r2SCAN with the RPA's correction gives a neutral C vacancy in TiNbC2 (R-3m) a formation energy of a neutral vacancy of the highest-electronegativity element, including the random phase approximation correction of 0.56 eV.
r2SCAN with the RPA's correction predicts that a neutral N monovacancy (V_N) in Hf3ZrN (Cm) has a formation energy of a neutral vacancy of the highest-electronegativity element, including the random phase approximation correction of 3.62 eV.
r2SCAN with the RPA's correction predicts that a neutral C monovacancy (V_C) in ZrTa5C6 (C2/m) has a formation energy of a neutral vacancy of the highest-electronegativity element, including the random phase approximation correction of 0.84 eV.
r2SCAN with the RPA's correction predicts that a neutral Si monovacancy (V_Si) in C49 TiSi2 (Cmcm) has a formation energy of a neutral vacancy of the highest-electronegativity element, including the random phase approximation correction of 0.74 eV.
r2SCAN+rVV10 with the RPA's correction gives a neutral O monovacancy (V_O) in thortveitite-type In2Si2O7 a formation energy of a neutral vacancy of the highest-electronegativity element, including the random phase approximation correction of 5.47 eV.
r2SCAN with the RPA's correction predicts that a neutral S monovacancy (V_S) in NaLiS (P4/nmm) has a formation energy of a neutral vacancy of the highest-electronegativity element, including the random phase approximation correction of 5.22 eV.
r2SCAN with the RPA's correction gives a neutral Si monovacancy (V_Si) in Sc3Si5 (P-62m) a formation energy of a neutral vacancy of the highest-electronegativity element, including the random phase approximation correction of 0.40 eV.
r2SCAN with the RPA's correction predicts that a neutral C monovacancy (V_C) in HfZr3C4 (Pm-3m) has a formation energy of a neutral vacancy of the highest-electronegativity element, including the random phase approximation correction of 1.33 eV.
r2SCAN+rVV10 with the RPA's correction predicts that a neutral Se monovacancy (V_Se) in Cu2MgGeSe4 (I-42m) has a formation energy of a neutral vacancy of the highest-electronegativity element, including the random phase approximation correction of 2.42 eV.
r2SCAN with the RPA's correction gives a neutral N monovacancy (V_N) in Hf3C2N (P-3m1) a formation energy of a neutral vacancy of the highest-electronegativity element, including the random phase approximation correction of 3.43 eV.
r2SCAN with the RPA's correction gives a neutral N vacancy in Y2ZrN3 (I4/mmm) a formation energy of a neutral vacancy of the highest-electronegativity element, including the random phase approximation correction of 3.78 eV.